crystal & symmetry & system & theory & remark & result & measured \\
\hline
Al$_{2}$C$_{2}$Cd$_{3}$Sn$_{3}$ & P$\bar{6}$m2 & external pressure of 3 GPa & r2SCAN+D3(BJ) & - & density of states within about 0.2 eV of the Fermi energy 0.399 states/eV per atom & - \\
GaSi & P6$_{3}$mc & - & DFT (PBE) & - & density of states within about 0.2 eV of the Fermi energy 0.428 states/eV per atom; mean Fermi speed 8.297 10⁵ m/s; relative total energy (I$\bar{4}$m2 phase taken as zero) 59.30 meV per atom & - \\
AlBaCuH$_{6}$ & F$\bar{4}$3m & - & DFT (PBE) & - & density of states within about 0.2 eV of the Fermi energy 0.076 states/eV per atom & - \\
CNNbV & P3m1 & - & DFT (LDA) & - & density of states within about 0.2 eV of the Fermi energy 0.490 states/eV per atom; mean Fermi speed 3.689 10⁵ m/s & - \\
MnZn$_{3}$ & Pm$\bar{3}$m & - & DFT (r2SCAN) & not the ground state & density of states within about 0.2 eV of the Fermi energy 0.473 states/eV per atom; mean Fermi speed 6.786 10⁵ m/s; spin polarization near the Fermi level -42.26 %; maximum local spin moment 3.477 μ_B & MnZn3 (α): ordered moment 2.5 μB (for Mn, neutron diffraction) \\
AlBNSb & P3m1 & at 5 GPa & RPBE+D3 & - & density of states within about 0.2 eV of the Fermi energy 0.097 states/eV per atom & - \\
Al$_{4}$NSb$_{3}$ & Amm2 & - & LAK & doubtful & density of states within about 0.2 eV of the Fermi energy 0.217 states/eV per atom & - \\
B2 YAu & Pm-3m & - & DFT (LDA) & - & density of states within about 0.2 eV of the Fermi energy 0.617 states/eV per atom; mean Fermi speed 6.048 10⁵ m/s & - \\
FeLa$_{2}$O$_{6}$Sc & P4/mmm & - & DFT (PBEsol) & - & density of states within about 0.2 eV of the Fermi energy 0.397 states/eV per atom; spin polarization near the Fermi level -77.85 %; maximum local spin moment 2.109 μ_B & - \\
ordered Ta$_{1.5}$Nb$_{1.5}$Pb & R32 & biaxially strained by +2.4% in the (0001) plane & DFT (PBE) & - & density of states within about 0.2 eV of the Fermi energy 0.948 states/eV per atom; strain energy 7.696 meV per atom; avg. in-plane stress (+ = tension) 3.265 GPa & - \\
CeTe3 & - & sheet, +1% biaxial strain in its plane & r2SCAN+rVV10 & doubtful & density of states within about 0.2 eV of the Fermi energy 0.453 states/eV per atom; spin polarization near the Fermi level 55.90 % & - \\
MgSc$_{7}$ & P$\bar{6}$m2 & biaxially strained by +1.2% in the (0001) plane & DFT (LDA) & - & density of states within about 0.2 eV of the Fermi energy 1.887 states/eV per atom; strain energy 2.266 meV per atom; avg. in-plane stress (+ = tension) 1.439 GPa & - \\
NaCl-type AsSn & - & shear strain of +3.6% between the [110] and [001] directions & DFT (PBEsol) & - & density of states within about 0.2 eV of the Fermi energy 0.334 states/eV per atom; mean Fermi speed 14.23 10⁵ m/s & - \\
Ag$_{3}$Al$_{2}$Cu$_{3}$ & Pm & - & DFT (PBE) & - & density of states within about 0.2 eV of the Fermi energy 0.320 states/eV per atom & - \\
MoS$_{4}$Sn & P3m1 & with the lattice vectors of SnMoSe$_{4}$ & rev-vdW-DF2 & doubtful & density of states within about 0.2 eV of the Fermi energy 0.370 states/eV per atom & - \\
Co$_{2}$Mo & Fd$\bar{3}$m & +1.5% strain along the [001] axis, no transverse cell relaxation & DFT (LDA) & - & density of states within about 0.2 eV of the Fermi energy 1.840 states/eV per atom; maximum local spin moment 0.002 μ_B & - \\
AlCV$_{2}$ MAX phase & P6$_{3}$/mmc & (0001) biaxial strain, ε$_{∥}$ = +2%, ε$_{⊥}$ = 0 & DFT (PBE) & - & density of states within about 0.2 eV of the Fermi energy 0.606 states/eV per atom; strain energy 11.32 meV per atom; avg. in-plane stress (+ = tension) 7.430 GPa & - \\
Au$_{2}$InPd & P3m1 & external pressure of 8 GPa & DFT (r2SCAN) & - & density of states within about 0.2 eV of the Fermi energy 0.325 states/eV per atom; mean Fermi speed 8.271 10⁵ m/s & - \\
Cu$_{3}$PSb & P3m1 & external pressure of 2 GPa & DFT (PBEsol) & - & density of states within about 0.2 eV of the Fermi energy 0.546 states/eV per atom & - \\
NbTi2Ni2Si3 & Pm & - & vdW-DF & - & density of states within about 0.2 eV of the Fermi energy 0.904 states/eV per atom & - \\
CoFeNiPt & Pmmm & -0.75% [010] uniaxial strain & RPBE & - & density of states within about 0.2 eV of the Fermi energy 0.669 states/eV per atom; spin polarization near the Fermi level -42.70 %; maximum local spin moment 2.891 μ_B & - \\
Bi$_{2}$Li$_{3}$Zn$_{2}$ & C2/m & - & DFT (PBEsol) & - & density of states within about 0.2 eV of the Fermi energy 0.255 states/eV per atom & - \\
B1 CeTe & - & biaxially strained by -0.75% in the (001) plane & DFT (PBEsol) & - & density of states within about 0.2 eV of the Fermi energy 3.713 states/eV per atom; mean Fermi speed 1.020 10⁵ m/s; spin polarization near the Fermi level 72.09 %; maximum local spin moment 0.735 μ_B; strain energy 1.790 meV per atom; avg. in-plane stress (+ = tension) -1.384 GPa & unstrained CeTe (NaCl structure, Fm-3m): ordered moment 0.2 μB (for Ce) \\
CNbSY & R3m & external pressure of 6 GPa & DFT (PBEsol) & - & density of states within about 0.2 eV of the Fermi energy 0.275 states/eV per atom; mean Fermi speed 3.670 10⁵ m/s & - \\
TiRuPtSi$_2$ (titanium ruthenium platinum silicide) & I-4m2 & keeping the ZrRuPtSi$_2$ lattice & DFT (PBE) & - & density of states within about 0.2 eV of the Fermi energy 0.570 states/eV per atom; polarization-averaged intraband plasma energy 4.133 eV; Drude ħω_p (ab-plane component) 3.627 eV; ħω_p,c 4.993 eV; product of resistivity and electron mean free path, averaged over directions 12.86 10⁻¹⁶ Ω m²; ρλ figure of merit for basal-plane transport 15.89 10⁻¹⁶ Ω m² & - \\
Al$_{4}$CoCuNi$_{2}$ & Pmmm & +1.5% [001] uniaxial strain & DFT (PBEsol) & - & density of states within about 0.2 eV of the Fermi energy 0.472 states/eV per atom & - \\
PbPt$_{6}$Sb & P4/mmm & -1.5% [110] uniaxial strain & DFT (PBEsol) & doubtful & density of states within about 0.2 eV of the Fermi energy 0.589 states/eV per atom & - \\
Sb$_{2}$Th & P4/nmm & - & DFT (LDA) & - & density of states within about 0.2 eV of the Fermi energy 0.390 states/eV per atom & - \\
Al$_{2}$C$_{3}$Hf$_{5}$ & R$\bar{3}$m & - & rSCAN & doubtful & density of states within about 0.2 eV of the Fermi energy 0.220 states/eV per atom & - \\
TaNbAsP & Pmm2 & -0.75% biaxial strain in the (001) plane & DFT (PBE) & doubtful & density of states within about 0.2 eV of the Fermi energy 0.115 states/eV per atom & - \\
LiZr2S4 & C2/m & -2.4% biaxial strain in the (100) plane & MS2 & - & density of states within about 0.2 eV of the Fermi energy 0.298 states/eV per atom & - \\
AgGa$_{2}$ & P4/mmm & - & DFT (PBE) & - & density of states within about 0.2 eV of the Fermi energy 0.339 states/eV per atom; mean Fermi speed 10.17 10⁵ m/s & - \\